First-principles data

Task: estimate the GGA-PBEsol result for Cr2Co3 [I4/mmm, #139] (at 20 GPa) (remark: doubtful).
Answer: magnetic moment 0.0 μB per atom

Q: What does N12 give for ordered Zr0.5Ti0.5Co [Fm-3m, #225] (-2.4% biaxial strain in the (111) plane, other dimensions held)?
A: The magnetic moment is 0.1 μB per atom.

Q: What does LDA+U give for Cs2LiCrBr6 [P-3m1, #164] (spins up-up-down)?
A: The magnetic moment is 0.1 μB per atom.

Task: estimate the PBEsol+SOC result for Mn3Sn [Pm-3n, #223] (remark: not the ground state).
Answer: magnetic moment 2.6 μB per atom

Task: estimate the LDA result for Ti2Ag [Cmmm, #65].
Answer: magnetic moment 0.0 μB per atom

Task: estimate the BEEF-vdW result for Fe2Ni5Pd5 [Pmmm, #47] (Pmmm order with 67% unlike pairs).
Answer: magnetic moment 0.9 μB per atom

Task: estimate the GGA-PBEsol result for Gd2CuO4 [I4/mmm] (at 2 GPa).
Answer: magnetic moment 2.0 μB per atom

Q: What does GGA-PBEsol give for MnCr6Ga6 [Immm, #71]?
A: The magnetic moment is 0.3 μB per atom.

Q: What does GGA-PBEsol give for SmAuGe [Cmc21]?
A: The magnetic moment is 0.0 μB per atom.

Task: estimate the TASK result for ordered Mg1.5Zn0.5VO4 [R-3m, #166] (+2.4% uniaxial strain along [0001]).
Answer: magnetic moment 0.1 μB per atom

Task: estimate the HSEsol result for Gd3S2F4 [I4/mmm, #139] (+3% uniaxial strain along [001], other dimensions held).
Answer: magnetic moment 2.3 μB per atom

Q: What does r²SCAN give for TaZrTi2O8 [P422, #89]?
A: The magnetic moment is 0.1 μB per atom.

Q: What does N12 give for EuF3 [P63/m, #176]?
A: The magnetic moment is 1.5 μB per atom.

Task: estimate the LDA result for Cu2CoSnS4 [Fmm2, #42] (-3% uniaxial strain along [010]).
Answer: magnetic moment 0.0 μB per atom

Task: estimate the r²SCAN result for NbMoPt6 [P4/mmm, #123].
Answer: magnetic moment 0.4 μB per atom

Task: estimate the TASK result for IrCoAl2 [P4/mmm, #123] (on the lattice of IrCoGa2).
Answer: magnetic moment 0.1 μB per atom